Computed values

Formula, Symmetry, System, Method, Remark, ΔEf [eV atom⁻¹]
TaNbP2, Pmm2, -, SCAN, -, -1.00
ordered Cd0.875Hg0.125S, "Cm, #8", -, PBEsol+D3, doubtful: it includes the strain energy of another functional's geometry, -0.64
GaScAl2O6, Pmma, Pmma order with 67% unlike pairs, PBEsol, -, -2.82
FeNbSe4, "P-6m2, #187", -, LDA, doubtful: it includes the strain energy of another functional's geometry, -0.54